First-principles data

| Compound | System | Theory | Remark | Result |
|---|---|---|---|---|
| bilayer of BiTeCl (Te-Bi-Cl from the bottom) on BiTeCl (Cl-Bi-Te from the bottom) in AcB CaB stacking | atomic planes listed from the bottom, A/B/C for anions and a/b/c for cations | rev-vdW-DF2 | not checked against measurements | valence-band maximum (VBM) vs. vacuum above the slab -6.598 eV; CB edge position vs. top vacuum level -5.316 eV |
| monolayer TiOI2 in the NbOI2 structure | structural relaxation initialized in a polar state | r²SCAN+rVV10 | not checked against measurements | zone-center VBM energy with the top-side vacuum level set to zero -5.512 eV; E_CBM at Γ w.r.t. the vacuum above the top surface -5.066 eV |
| bilayer of one H-MoTe2 layer on one polar CuBiP2S6 layer | √3×√3 on 1×1 cells, rotated by 30°, the polar layer strained to fit, the polar layer's dipole towards H-MoTe2, which lies on its side with the Cu | HSE06 on r²SCAN+rVV10 geometries | not checked against measurements | valence-band maximum (VBM) referenced to the upper vacuum level, at the zone-folded Γ point of the supercell -5.225 eV; layer-projected weight of the valence band maximum (VBM) on layer 1 from the bottom 0.00 %; layer-projected weight of the valence band maximum (VBM) on layer 2 from the bottom 100 %; CBM at Γ of the folded supercell Brillouin zone, referenced to the top vacuum level -3.686 eV; share of the CBM partial charge density in layer 1 from the bottom 0.00 %; share of the CBM partial charge density in layer 2 from the bottom 100 % |
| PtSSe monolayer on a GaS monolayer in AbbA CbA stacking, with PtSSe ordered Se-Pt-S from the bottom | stacking notation starts at the bottom, capitals mark anions, common in-plane lattice imposed on the layers | HSE06 on r²SCAN+rVV10 geometries | not checked against measurements | E_VBM − E_vac (top-side vacuum, k at 0.03 of Γ→K) -6.922 eV; layer-projected weight of the valence band maximum (VBM) on layer 1 from the bottom 0.00 %; layer-projected weight of the valence band maximum (VBM) on layer 2 from the bottom 100 %; CBM energy vs. the upper vacuum level (at 0.46 of Γ→M) -4.634 eV; share of the CBM partial charge density in layer 1 from the bottom 3 %; share of the CBM partial charge density in layer 2 from the bottom 97 % |
| SeWS/SWSe bilayer of Janus WSSe in the AbA BcB configuration | anion sites in capitals, lowest plane first, at a biaxial strain of +4% | HSE06 on r²SCAN+rVV10 geometries | not checked against measurements | zone-center VBM energy with the top-side vacuum level set to zero -4.817 eV; layer-projected weight of the valence band maximum (VBM) on layer 1 from the bottom 46 %; layer-projected weight of the valence band maximum (VBM) on layer 2 from the bottom 54 %; CB edge position (K point) vs. top vacuum level -4.058 eV; share of the CBM partial charge density in layer 1 from the bottom 100 %; share of the CBM partial charge density in layer 2 from the bottom 0.00 % |
| a 6-layer stack of WS2 in AbA BcB CaC AbA CaC BcB stacking | sites lettered from the bottom, anions in capitals | optB86b-vdW | not checked against measurements | valence-band maximum (VBM) vs. vacuum above the slab -5.243 eV; CB edge position vs. top vacuum level -4.182 eV |
| heterobilayer with HfSe2 on top of polar CuBiP2Se6 | √3×√3/1×1 supercell, twist angle 30°, polar layer strained to match, its polarization pointing toward HfSe2, which is on its Cu side | HSE06 on r²SCAN+rVV10 geometries | not checked against measurements | valence band maximum relative to the vacuum above (at 0.50 of the way from Γ to M in the supercell's folded zone) -6.013 eV; layer-projected weight of the valence band maximum (VBM) on layer 1 from the bottom 97 %; layer-projected weight of the valence band maximum (VBM) on layer 2 from the bottom 3 %; CBM vs. the upper vacuum level, at the folded-zone M point of the supercell -4.823 eV; share of the CBM partial charge density in layer 1 from the bottom 1 %; share of the CBM partial charge density in layer 2 from the bottom 99 % |
| parallel heterobilayer of MgBr2 on GaSe with AbbA CaB stacking | stacking notation starts at the bottom, capitals mark anions, common in-plane lattice imposed on the layers | LDA | not checked against measurements | valence-band maximum (VBM) vs. vacuum above the slab -5.796 eV; CB edge position vs. top vacuum level -3.799 eV |
| parallel bilayer GaS with AbbA BccB stacking | at 2 GPa vertical pressure, sites listed from the bottom up, capitals for anions | optB86b-vdW | not checked against measurements | valence-band maximum (VBM) vs. vacuum above the slab -5.986 eV; CB edge position vs. top vacuum level -4.049 eV |
| an α-In2Se3-type monolayer of In2Se2Te (Se-In-Te-In-Se from the bottom) | relaxed from a polar start, fourfold metal below and sixfold above | r²SCAN+rVV10 | not checked against measurements; another form is lower than the polar one | zone-center VBM energy with the top-side vacuum level set to zero -5.885 eV; E_CBM at Γ w.r.t. the vacuum above the top surface -5.587 eV |
| a bilayer of boron phosphide on MoSSe (Se-Mo-S from the bottom) in AbA Ca stacking | sites lettered from the bottom, anions in capitals, strained to a common lattice | optB86b-vdW | not checked against measurements | valence-band maximum (VBM) vs. vacuum above the slab -5.329 eV; CB edge position vs. top vacuum level -4.351 eV |
| SnSSe/HfSe2 heterobilayer (top/bottom) in AbC/AcB stacking, upper layer S-Sn-Se bottom to top | stacking notation starts at the bottom, capitals mark anions, common in-plane lattice imposed on the layers | rev-vdW-DF2 | not checked against measurements; rough, as the gap is nearly or fully closed | valence-band maximum (VBM) vs. vacuum above the slab -5.411 eV; CB edge position vs. top vacuum level -5.322 eV |
| bilayer of H-MoSTe (Te-Mo-S from the bottom) on H-MoSTe (S-Mo-Te from the bottom) in AbA CbC stacking | atomic planes listed from the bottom, A/B/C for anions and a/b/c for cations | rev-vdW-DF2 | not checked against measurements | valence-band maximum (VBM) vs. vacuum above the slab -6.113 eV; CB edge position vs. top vacuum level -5.152 eV |
| 6-layer MoS2 stacked AbA BcB AbA BcB CaC BcB from bottom to top | atomic planes listed from the bottom, A/B/C for anions and a/b/c for cations | optB86b-vdW | not checked against measurements | valence-band maximum (VBM) vs. vacuum above the slab -5.483 eV; CB edge position vs. top vacuum level -4.542 eV |
| an antiparallel bilayer of MgCl2 on HfS2 in AbC BaC stacking | sites lettered from the bottom, anions in capitals, strained to a common lattice | HSE06 on r²SCAN+rVV10 geometries | not checked against measurements | zone-center VBM energy with the top-side vacuum level set to zero -6.952 eV; layer-projected weight of the valence band maximum (VBM) on layer 1 from the bottom 100 %; layer-projected weight of the valence band maximum (VBM) on layer 2 from the bottom 0.00 %; vacuum-aligned CBM at M (top-side vacuum reference) -4.881 eV; share of the CBM partial charge density in layer 1 from the bottom 100 %; share of the CBM partial charge density in layer 2 from the bottom 0.00 % |
| bilayer of GaSe-type GaInS2 (S-In-Ga-S from the bottom) on GaSe-type GaInS2 (S-Ga-In-S from the bottom) in AbbA BaaB stacking | atomic planes listed from the bottom, A/B/C for anions and a/b/c for cations | r²SCAN+rVV10 | not checked against measurements | E_VBM − E_vac (top-side vacuum, k at 0.21 of Γ→K) -6.135 eV; layer-projected weight of the valence band maximum (VBM) on layer 1 from the bottom 50 %; layer-projected weight of the valence band maximum (VBM) on layer 2 from the bottom 50 %; E_CBM at Γ w.r.t. the vacuum above the top surface -4.119 eV; share of the CBM partial charge density in layer 1 from the bottom 50 %; share of the CBM partial charge density in layer 2 from the bottom 50 % |
| monolayer TaOCl2 in the NbOI2 structure | structural relaxation initialized in a polar state | r2SCAN | not checked against measurements; it has no polar well | valence-band maximum (VBM) vs. vacuum above the slab -5.971 eV; CB edge position vs. top vacuum level -4.780 eV |
| a parallel bilayer of GaSe in AbbA BccB stacking | at -4% biaxial strain, sites lettered from the bottom, anions in capitals | optB86b-vdW | not checked against measurements | valence-band maximum (VBM) vs. vacuum above the slab -5.870 eV; CB edge position vs. top vacuum level -3.799 eV |
| bilayer of GaSe-type Ga2SSe (S-Ga-Ga-Se from the bottom) on GaS in AbbA BaaB stacking | stacking notation starts at the bottom, capitals mark anions, common in-plane lattice imposed on the layers | HSE06 on r²SCAN+rVV10 geometries | not checked against measurements | E_VBM − E_vac (top-side vacuum, k at 0.14 of Γ→K) -6.230 eV; layer-projected weight of the valence band maximum (VBM) on layer 1 from the bottom 51 %; layer-projected weight of the valence band maximum (VBM) on layer 2 from the bottom 49 %; vacuum-aligned CBM at M (top-side vacuum reference) -3.457 eV; share of the CBM partial charge density in layer 1 from the bottom 61 %; share of the CBM partial charge density in layer 2 from the bottom 39 % |
| heterobilayer with ZrS2 on top of polar CuInP2Se6 | √3×√3 overlayer rotated by 30° on a 1×1 polar layer strained to match it, the polar layer's out-of-plane polarization pointing away from ZrS2, which sits on the face lacking Cu | HSE06 on r²SCAN+rVV10 geometries | not checked against measurements | valence-band maximum (VBM) referenced to the upper vacuum level, at the zone-folded Γ point of the supercell -6.403 eV; layer-projected weight of the valence band maximum (VBM) on layer 1 from the bottom 100 %; layer-projected weight of the valence band maximum (VBM) on layer 2 from the bottom 0.00 %; CBM vs. the upper vacuum level, at the folded-zone M point of the supercell -5.105 eV; share of the CBM partial charge density in layer 1 from the bottom 2 %; share of the CBM partial charge density in layer 2 from the bottom 98 % |
| monolayer CdCl2 on monolayer ZrSe2 (parallel, AbC AbC stacking) | stacking notation starts at the bottom, capitals mark anions, common in-plane lattice imposed on the layers | LDA | not checked against measurements | valence-band maximum (VBM) vs. vacuum above the slab -5.609 eV; CB edge position vs. top vacuum level -5.321 eV |
| bilayer of GaSe-type GaInS2 (S-Ga-In-S from the bottom) on HfSe2 in AbC AbbA stacking | stacking notation starts at the bottom, capitals mark anions, common in-plane lattice imposed on the layers | HSE06 on r²SCAN+rVV10 geometries | not checked against measurements | zone-center VBM energy with the top-side vacuum level set to zero -6.448 eV; layer-projected weight of the valence band maximum (VBM) on layer 1 from the bottom 100 %; layer-projected weight of the valence band maximum (VBM) on layer 2 from the bottom 0.00 %; vacuum-aligned CBM at M (top-side vacuum reference) -5.251 eV; share of the CBM partial charge density in layer 1 from the bottom 99 %; share of the CBM partial charge density in layer 2 from the bottom 1 % |
| parallel bilayer of GaSe-type AlS in AbbA BccB stacking | atomic planes listed from the bottom, A/B/C for anions and a/b/c for cations | rev-vdW-DF2 | not checked against measurements | valence-band maximum (VBM) vs. vacuum above the slab -6.201 eV; CB edge position vs. top vacuum level -4.372 eV |
| bilayer of α-In2Se3-type Ga2Te3 (fourfold side up) on α-In2Se3-type Ga2Te3 (fourfold side down) in AbBcA CaBbC stacking | atomic planes listed from the bottom, A/B/C for anions and a/b/c for cations | r²SCAN+rVV10 | not checked against measurements; a layer's own planes slip at some shifts, so it may keep its form only by symmetry | valence band maximum at 0.30 of the way from Γ to M relative to the upper vacuum level -4.473 eV; layer-projected weight of the valence band maximum (VBM) on layer 1 from the bottom 50 %; layer-projected weight of the valence band maximum (VBM) on layer 2 from the bottom 50 %; vacuum-aligned CBM at M (top-side vacuum reference) -4.311 eV; share of the CBM partial charge density in layer 1 from the bottom 50 %; share of the CBM partial charge density in layer 2 from the bottom 50 % |
| a parallel bilayer of GaSe-type AlSe on PtSe2 in AbC AbbA stacking | sites lettered from the bottom, anions in capitals, strained to a common lattice | r²SCAN+rVV10 | not checked against measurements | E_VBM − E_vac (top-side vacuum, k at 0.24 of Γ→K) -5.572 eV; layer-projected weight of the valence band maximum (VBM) on layer 1 from the bottom 67 %; layer-projected weight of the valence band maximum (VBM) on layer 2 from the bottom 33 %; CBM energy vs. the upper vacuum level (at 0.48 of Γ→M) -4.157 eV; share of the CBM partial charge density in layer 1 from the bottom 97 %; share of the CBM partial charge density in layer 2 from the bottom 3 % |
| two-layer CdBr2 with antiparallel alignment and atomic planes ordered AbC AcB from bottom to top | atomic planes listed from the bottom, A/B/C for anions and a/b/c for cations | HSE06 on r²SCAN+rVV10 geometries | not checked against measurements | zone-center VBM energy with the top-side vacuum level set to zero -7.990 eV; layer-projected weight of the valence band maximum (VBM) on layer 1 from the bottom 47 %; layer-projected weight of the valence band maximum (VBM) on layer 2 from the bottom 53 %; E_CBM at Γ w.r.t. the vacuum above the top surface -3.683 eV; share of the CBM partial charge density in layer 1 from the bottom 51 %; share of the CBM partial charge density in layer 2 from the bottom 49 % |
| heterobilayer with HfS2 on top of polar CuBiP2S6 | √3×√3/1×1 supercell, twist angle 30°, polar layer strained to match, its polarization pointing toward HfS2, which is on its Cu side | r²SCAN+rVV10 | not checked against measurements | valence band maximum relative to the vacuum above (at 0.47 of the way from Γ to M in the supercell's folded zone) -6.071 eV; layer-projected weight of the valence band maximum (VBM) on layer 1 from the bottom 99 %; layer-projected weight of the valence band maximum (VBM) on layer 2 from the bottom 1 %; CBM vs. the upper vacuum level, at the folded-zone M point of the supercell -5.124 eV; share of the CBM partial charge density in layer 1 from the bottom 1 %; share of the CBM partial charge density in layer 2 from the bottom 99 % |
| antiparallel AbC BaaB stacking of a GaSe-prototype AlSe layer on a HfSe2 layer | stacking notation starts at the bottom, capitals mark anions, common in-plane lattice imposed on the layers | optB86b-vdW | not checked against measurements | valence-band maximum (VBM) vs. vacuum above the slab -5.648 eV; CB edge position vs. top vacuum level -5.133 eV |
| an SnS-type monolayer of Si2SSe (Si and S above, Si and Se below) | relaxed from a polar start | r²SCAN+rVV10 | not checked against measurements; another form is lower than the polar one | zone-center VBM energy with the top-side vacuum level set to zero -5.435 eV; CB edge position (Y point) vs. top vacuum level -3.912 eV |
| HfSSe/SnS2 heterobilayer (top/bottom) in AbC/AcB stacking, upper layer S-Hf-Se bottom to top | stacking notation starts at the bottom, capitals mark anions, common in-plane lattice imposed on the layers | optB86b-vdW | not checked against measurements | valence-band maximum (VBM) vs. vacuum above the slab -5.869 eV; CB edge position vs. top vacuum level -5.403 eV |
| an antiparallel bilayer of H-WTe2 on SnS2 in AbC BaB stacking | sites lettered from the bottom, anions in capitals, strained to a common lattice | rev-vdW-DF2 | not checked against measurements; rough, as the gap is nearly or fully closed | valence-band maximum (VBM) vs. vacuum above the slab -4.981 eV; CB edge position vs. top vacuum level -5.003 eV |
| vertically stacked bilayer of ZrSSe over SnS2 (ZrSSe ordered S-Zr-Se from below) in AbC BcA stacking | stacking notation starts at the bottom, capitals mark anions, common in-plane lattice imposed on the layers | HSE06 on r²SCAN+rVV10 geometries | not checked against measurements | zone-center VBM energy with the top-side vacuum level set to zero -6.373 eV; layer-projected weight of the valence band maximum (VBM) on layer 1 from the bottom 0.00 %; layer-projected weight of the valence band maximum (VBM) on layer 2 from the bottom 100 %; vacuum-aligned CBM at M (top-side vacuum reference) -5.170 eV; share of the CBM partial charge density in layer 1 from the bottom 39 %; share of the CBM partial charge density in layer 2 from the bottom 61 % |